- the gas-phase abstraction Ga(CH3)3 + Cl → Ga(CH2)(CH3)2 + HCl: ωB97M-V//ωB97X-D3(BJ) Eckart tunnelling correction κ for the highest-energy TS at 100 °C 1, Eckart tunnelling correction κ for the highest-energy TS at 200 °C 1, Eckart tunnelling correction κ for the highest-energy TS at 300 °C 1, Eckart tunnelling correction κ for the highest-energy TS at 400 °C 1
- metathesis reaction Nb(CH3)3Cl2 + AlH3 → NbH(CH3)2Cl2 + AlH2(CH3) in the gas phase: ωB97M-V//ωB97X-D3(BJ) Eckart tunnelling correction κ for the highest-energy TS at 100 °C 1, Eckart tunnelling correction κ for the highest-energy TS at 200 °C 1, Eckart tunnelling correction κ for the highest-energy TS at 300 °C 1, Eckart tunnelling correction κ for the highest-energy TS at 400 °C 1
- the gas-phase protolysis PtCl2(CO)2 + HCOOH → Pt(HCOO)Cl(CO)2 + HCl: ωB97M-V//ωB97X-D3(BJ) Eckart tunnelling correction κ for the highest-energy TS at 100 °C 1, Eckart tunnelling correction κ for the highest-energy TS at 200 °C 1, Eckart tunnelling correction κ for the highest-energy TS at 300 °C 1, Eckart tunnelling correction κ for the highest-energy TS at 400 °C 1
- gas-phase reaction HfI4 + Si(NH2)(OSiH3)3 → Hf(NHSi(OSiH3)3)I3 + HI, second reactant: a molecular model of an amino group on oxide; surface modeled: silicon oxynitride: ωB97M-V//ωB97X-D3(BJ) (remark: another of the model's groups binds in the highest saddle, which may lie too low) Eckart tunnelling correction κ for the highest-energy TS at 100 °C 1.1, Eckart tunnelling correction κ for the highest-energy TS at 200 °C 1.1, Eckart tunnelling correction κ for the highest-energy TS at 300 °C 1.1, Eckart tunnelling correction κ for the highest-energy TS at 400 °C 1
- gas-phase ligand exchange Pt(MeCp)(CH3)3 + Si2H6 → PtH(MeCp)(CH3)2 + CH3SiH2SiH3: ωB97M-V//ωB97X-D3(BJ) Eckart tunnelling correction κ for the highest-energy TS at 100 °C 1, Eckart tunnelling correction κ for the highest-energy TS at 200 °C 1, Eckart tunnelling correction κ for the highest-energy TS at 300 °C 1, Eckart tunnelling correction κ for the highest-energy TS at 400 °C 1
- gas-phase protolysis Ru(CH3)Cp(CO)2 + HCl → RuCpCl(CO)2 + CH4: ωB97M-V//ωB97X-D3(BJ) Eckart tunnelling correction κ for the highest-energy TS at 100 °C 2.4, Eckart tunnelling correction κ for the highest-energy TS at 200 °C 1.7, Eckart tunnelling correction κ for the highest-energy TS at 300 °C 1.4, Eckart tunnelling correction κ for the highest-energy TS at 400 °C 1.3
- abstraction SiCl4(g) + SiH3(g) → SiCl3(g) + SiH3Cl(g): ωB97M-V//ωB97X-D3(BJ) Eckart tunnelling correction κ for the highest-energy TS at 100 °C 1.1, Eckart tunnelling correction κ for the highest-energy TS at 200 °C 1.1, Eckart tunnelling correction κ for the highest-energy TS at 300 °C 1.1, Eckart tunnelling correction κ for the highest-energy TS at 400 °C 1
- metathesis reaction InCl3 + Al(C2H5)3 → In(C2H5)Cl2 + Al(C2H5)2Cl in the gas phase: ωB97M-V//ωB97X-D3(BJ) Eckart tunnelling correction κ for the highest-energy TS at 100 °C 1, Eckart tunnelling correction κ for the highest-energy TS at 200 °C 1, Eckart tunnelling correction κ for the highest-energy TS at 300 °C 1, Eckart tunnelling correction κ for the highest-energy TS at 400 °C 1